Computed values

CoTaSi (No. 62), hafnium substitutional on tantalum (Hf_Ta), 1 in 8
functional: PET-OMat-S (machine-learned potential)
substitution energy: -0.41 eV

Ta3Al2C (P4132), F substituting for C, 1 in 4
functional: N12
substitution energy: 0.66 eV

PdNa2S2 (No. 36), selenium substitutional on sulfur (Se_S) (5-fold site), 1 in 20
functional: HSE06
substitution energy: 0.11 eV

Co8MoNb2Ta (No. 156), iridium substitutional on cobalt (Ir_Co) (site 2 of 4), 1 in 24
functional: r²SCAN
remark: doubtful: it includes the strain energy of another functional's geometry
substitution energy: -0.52 eV

Mn8WNb3 (No. 156), iron substitutional on manganese (Fe_Mn) (site 2 of 4), 1 in 24
functional: PBEsol
remark: doubtful: the cells may differ in a second way, such as a distortion that only some of them made, so their differences needn't come from the stated change
substitution energy: -0.08 eV

ordered CdGe0.5Si0.5P2 (No. 82), mercury substitutional on cadmium (Hg_Cd) (site 2 of 2), 1 in 10
functional: LDA
substitution energy: 0.32 eV

LaRhP (I41md), Sr substituting for La, 1 in 10
functional: BEEF-vdW
remark: doubtful: it includes the strain energy of another functional's geometry
substitution energy: 1.09 eV

Ga3Al2P3Sb2 (Cm), S substituting for P (site 2 of 2), 1 in 9
functional: PBEsol+D3(BJ)
remark: doubtful: it includes the strain energy of another functional's geometry
substitution energy: -0.19 eV